{"compound": "elemental silicon", "system": "pair made of a substitutional boron dopant and a substitutional tin dopant, charge -1, C3v symmetry, local vibrational mode: the highest of 2, 2-fold degenerate", "method": "DFT-r2SCAN", "share of the mode's kinetic energy (on the defect's B)": 0.80, "share of the mode's kinetic energy (on a Si 2.06 Å from the defect's B, the highest in share of 3 such)": 0.07, "share of the mode's kinetic energy (on a Si 2.06 Å from the defect's B, the 2nd highest in share of 3 such)": 0.07, "share of the mode's kinetic energy (on a Si 2.06 Å from the defect's B, the 3rd highest in share of 3 such)": 0.06}
{"compound": "Sc in place of Al paired with Sc in place of Al at the 180° domain wall on (10-10) in wurtzite AlN", "system": "the zigzag inversion boundary IDB*, charge 0, defect at (0.333, 0.667, 0) and (-0.333, 0.333, -0.5) of the non-polar parent's cell, one defect per 93 Å² of wall, wall moving held flat", "method": "LDA on r2SCAN+rVV10 geometries", "remark": "not checked against measurements", "highest overall climb for the wall to pass the defect (easier direction) [eV]": 3.151, "highest overall climb for the wall to pass the defect (harder direction) [eV]": 3.190, "barrier for the same area of wall without the defect [eV]": 2.976}
{"compound": "stepped Si(001)-(2×1) with rebonded SB steps, H-terminated except at the reaction site", "system": "reaction CH3* + H* → CH4(g) (recombinative desorption) at the two atoms of the upper terrace's last dimer (Si-CH3 and Ge-H), 4.73 nm² cell", "method": "transition-state theory on rev-vdW-DF2//r2SCAN+rVV10", "remark": "r2SCAN+rVV10 missed its lab check on barriers", "log10 of the rate constant of crossing the barrier in s⁻¹ (400 °C)": -3.3, "log10 of the rate constant of crossing the barrier in s⁻¹ (600 °C)": 0.5, "log10 of the rate constant of crossing the barrier in s⁻¹ (800 °C)": 3.0, "log10 of the rate constant of crossing the barrier in s⁻¹ (1000 °C)": 4.7}
{"compound": "bare (110)-oriented molybdenum surface", "system": "adsorbed product of the step OMe* → O* + CH3* (earlier: OMe is adsorbed alone), coverage 0.89 per nm²", "method": "r2SCAN on r2SCAN+rVV10 geometries", "remark": "the product may have lower forms", "work function with the adsorbate [eV]": 4.38}
{"compound": "single Cd atom on unsupported single-vacancy (SV) graphene, one C removed and the 3 vacancy-edge atoms exchanged for N", "method": "r2SCAN+rVV10", "remark": "this method missed its lab check", "binding energy (at its deepest site, against the free atom, positive if bound) [eV]": 1.39, "energy relative to the free atom (at the transition state for passing through) [eV]": 3.42, "energy relative to bulk Cd (at its deepest site) [eV]": -0.06, "energy relative to bulk Cd (at the transition state for passing through) [eV]": 4.75, "energy relative to an adatom on the pristine sheet (at its deepest site) [eV]": -1.22, "energy relative to an adatom on the pristine sheet (at the transition state for passing through) [eV]": 3.59}
{"compound": "gas-phase dissociative electron attachment e⁻ + GaH(OiPr) → GaH + OiPr⁻", "method": "r2SCAN-D4//ωB97X-D3(BJ)", "remark": "not checked against measurements", "thermochemical threshold energy at 0 K [eV]": 0.82}
{"compound": "Sb-for-Ge substitution in suspended single-layer GeS with puckered (phosphorene-like) structure", "method": "rev-vdW-DF2", "remark": "a lower bound, as the guest's own compounds aren't counted; not checked against measurements", "formation energy when neutral (Ge-rich, with Sb from solid Sb) [eV]": 1.13, "formation energy when neutral (S-rich, with Sb from solid Sb) [eV]": 0.67}
{"compound": "loss of I⁻ from gaseous AsI3⁻ to give AsI2", "method": "ωB97M-V//ωB97X-D3(BJ)", "remark": "not checked against measurements", "dissociation energy at 0 K [eV]": 1.07}
{"compound": "Zr at the coincidence interface of Mo(110) with Al-terminated α-Al2O3(0001)", "system": "one solute atom per 0.77 nm², matched at 11:4 surface cells, rotated by 7.1°, Al2O3 strained by 2.4% and -3.9%", "method": "DFT-PBEsol", "remark": "the same calculation in r2SCAN missed its lab check; an idealized interface, with no sites tried inside the Al2O3; the cell's two interfaces act on each other across the thin layer", "Rice-Wang change in the work of separation per solute atom (negative if embrittling) (solute on the Mo fracture surface) [eV]": 0.72}
{"compound": "short-circuited CoAl/BaTiO3/CoAl (001) heterostructure with Co-terminated CoAl and with BaTiO3 in the tetragonal P4mm phase", "system": "16 cation planes thick, ending in TiO2 below and BaO above, CsCl-type CoAl strained to fit the film, abrupt single-domain model", "method": "RPBE on r2SCAN+rVV10 geometries", "remark": "not checked against measurements; carriers spilled into the film in r2SCAN+rVV10, so barriers and fields reflect a pinned band edge, not the interface; sensitive to spin", "difference between the polarities in the two interfaces' mean electron barrier (polarized up minus down) [eV]": -0.03}
{"compound": "the gas-phase dissociative ionization e⁻ + SiMe3(CH2Ph) → SiMe3⁺ + CH2Ph + 2 e⁻", "method": "r2SCAN-D4//ωB97X-D3(BJ)", "remark": "not checked against measurements", "thermochemical threshold energy at 0 K [eV]": 9.39}
{"compound": "substitutional F at the O site in a-InGaZnO with In:Ga:Zn = 1:3:2", "system": "at an O site originally bonded to Ga at 1.85 Å, In at 2.06 Å, In at 2.12 Å, Zn at 2.47 Å", "method": "HISS", "remark": "a learned potential made the glass; not checked against measurements; one site in one model", "reaction energy of filling the O vacancy (negative if favourable) (from ½F2, charge 0 when empty and +1 when filled, Fermi level at the conduction band minimum) [eV]": -3.48, "reaction energy of filling the O vacancy (negative if favourable) (from ½F2, charge +2 when empty and +1 when filled, Fermi level at the conduction band minimum) [eV]": -5.49}